First-principles data

Calculations on a Ga atom (bonded to 4 O at 1.80 to 1.93 Å) in a-InGaZnO4 at a low density of 5.53 g/cm³ (no defects, quench #4) with LAK on r²SCAN geometries (remark: such values missed their lab check; a learned potential made the glass) yield a quadrupole coupling C_Q of ⁷¹Ga of 17.7 MHz.